Task: estimate the r2SCAN result for an atomically thin sheet of In5GaSe6 (remark: doubtful).
Answer: E_vac − E_CBM 4.30 eV

Task: estimate the PBE+D3(BJ) result for monoclinic Mg2SnBr6 (space group No. 12).
Answer: me* 1.17 m₀

Q: What does PET-OMat-S (machine-learned potential) give for a copper atom occupying a cobalt lattice site in orthorhombic cobalt monophosphide (1 in every 16 substituted)?
A: The substitutional energy is 1.86 eV.

Task: estimate the PBEsol result for a neutral hafnium-on-gallium antisite defect in hexagonal Hf5Ga3 (space group No. 193) (32-site supercell).
Answer: density of states within about 0.4 eV of the Fermi energy 0.734 states/eV per atom

Q: What does revPBE give for indium at a substitutional site in diamond-cubic germanium (space group No. 227) (1 in every 32 substituted)?
A: The density of states within about 0.4 eV of the Fermi energy is 0.110 states/eV per atom.

Q: What does PBE give for the (11-20) surface of rhombohedral ordered ZnS0.5Se0.5 (space group No. 160) (d_slab = 5.9 Å)?
A: The surface energy per unit area is 0.38 J/m2.

Q: What does PBE give for the (100) surface of WGeSi (space group Cmmm) (7.0 Å film)?
A: The density of states within about 0.2 eV of the Fermi energy is 0.684 states/eV per atom.

Task: estimate the r2SCAN result for a boron atom occupying a nitrogen lattice site in tetragonal Ti2HfCN2 (space group No. 139) (1 in every 10 substituted).
Answer: density of states within about 0.4 eV of the Fermi energy 0.314 states/eV per atom

Task: estimate the MACE-MPA-0 (machine-learned potential) result for AuGaGeSe4 (space group I-4).
Answer: average volume per atom 25.9 Å³ per atom

Q: What does PBE give for the (11-20) surface of hexagonal Mn2SbBi (space group No. 187) (d_slab = 8.4 Å)?
A: The surface energy per unit area is 0.80 J/m2.

Task: estimate the PBE result for rhombohedral ScAlSb2 (space group No. 160).
Answer: me* 0.63 m₀

Q: What does PBE give for a sulfur atom occupying a phosphorus lattice site in trigonal Al2NP (space group No. 156) (1 in every 9 substituted)?
A: The lattice parameter a is 3.488 Å, the c-axis length is 5.809 Å, the average of the 4 shortest interatomic distances from the doping site is 2.342 Å and the ΔV_atom/V_atom is 0.362 %.

Task: estimate the LDA result for the (0 1 0) surface of monoclinic GeCSi6 (space group No. 8) (d_slab = 3.7 Å).
Answer: calculated VBM–CBM gap 0.68 eV

Task: estimate the PBE result for the (0 1 0) surface of orthorhombic Hf2CN (space group No. 59) (d_slab = 9.2 Å).
Answer: workfunction 2.80 eV

Task: estimate the PBE+D4 result for the (11-20) surface of BaCd2Sb2 (space group P-3m1) (7.3 Å film) (remark: doubtful: it includes the strain energy of another functional's geometry).
Answer: surface energy per unit area 0.57 J/m2

Q: What does PBE give for tetragonal ordered Cs0.5Li0.5Br0.25Cl0.75 (space group No. 115)?
A: The E_f is -1.89 eV/atom.